- La5Ag2Sb (space group I4/mcm, No. 140), lithium dopant on a silver site, sublattice concentration 1/8: HSE12 density of states within about 0.4 eV of the Fermi level 0.798 states/eV per atom
- Ni4Cu3Al7 (space group Amm2, No. 38), cadmium dopant on a copper site (site 2 of 3), dopant: Cd, 8.33%: r2SCAN+rVV10 density of states within about 0.4 eV of the Fermi level 0.269 states/eV per atom
- AgSn2 (space group I4/mmm, No. 139), neutral carbon interstitial, supercell size: 27 atoms: BEEF-vdW density of states within about 0.4 eV of the Fermi level 0.403 states/eV per atom
- Ti2Ag (space group I4/mmm, No. 139), gold dopant on a titanium site, sublattice concentration 1/18: BEEF-vdW density of states within about 0.4 eV of the Fermi level 0.894 states/eV per atom
- UV2O6 (space group P-31m, No. 162), niobium dopant on a vanadium site, dopant: Nb, 25%: HSE06 (remark: doubtful) density of states within about 0.4 eV of the Fermi level 0.000 states/eV per atom
- CoCu2In3 (space group C2/m, No. 12): vdW-DF2 density of states within about 0.4 eV of the Fermi level 0.640 states/eV per atom
- BaAu3Ge (space group P4/nmm, No. 129), indium dopant on a gold site (site 1 of 3), dopant: In, 8.33%: LDA density of states within about 0.4 eV of the Fermi level 0.392 states/eV per atom
- Zr6MnIn2 (space group P-62m), neutral Zr interstitial, 27-atom cell: HSE06 density of states within about 0.4 eV of the Fermi level 0.716 states/eV per atom
- MgLa2Cu4Si3 (space group P-4m2), In substituting for Mg, 1 in 4: r2SCAN+SOC density of states within about 0.4 eV of the Fermi level 0.384 states/eV per atom
- ordered Hf0.5Ti0.5Te1.25S0.25Se0.5 (space group P1, No. 1): rev-vdW-DF2 density of states within about 0.4 eV of the Fermi level 0.416 states/eV per atom, energy of mixing from HfTiS3Se and HfTiTe3Se in the Cm structure 16.45 meV/atom
- WNi7 (space group P-6m2), Co substituting for Ni (site 3 of 3), 1 in 21: HSE06 density of states within about 0.4 eV of the Fermi level 0.574 states/eV per atom
- Ti4C2AsP (space group P-6m2, No. 187), neutral titanium vacancy (site 2 of 2), supercell size: 32 atoms: r2SCAN+D3(BJ) density of states within about 0.4 eV of the Fermi level 0.467 states/eV per atom